Calculated properties

Sr2ZnN2 [#139]; an optimally tuned hybrid (PBE-based); optimally tuned short-range exact-exchange fraction 15.0 %; spatial spread of the Wannier orbital on which the hybrid functional is tuned 2.25 Å²
SrMn2F6 [Pnma]; r²SCAN+U+rVV10; enthalpy of formation -3.4 eV atom⁻¹